First-principles data

Q: What does DFT-PBEsol give for Pd5TlAs (P4/mmm) (+2% uniaxial strain along [100])?
A: The density of states within about 0.2 eV of the Fermi level is 0.157 states/eV per atom, the energy relative to the unstrained cell is 2.240 meV/atom and the uniaxial stress, positive in tension is 2.242 GPa.